Calculated properties

Compound, Space group, System, Theory, Remark, Result
Al6Ge5, "R-3c, rhombohedral", "Ru on the Al site, 1 out of 24", rev-vdW-DF2, doubtful: it includes the strain energy of another functional's geometry, substitution energy E_sub 1.16 eV
ScNiAl2, -, "(001) film, about 13 Å thick, with Ga for the outermost Al", HSE06, "doubtful: the average over energy may be far from the value at the Fermi level itself, and can even change the other way", density of states N(E) averaged over approximately E_F ± 0.2 eV 0.380 states/eV per atom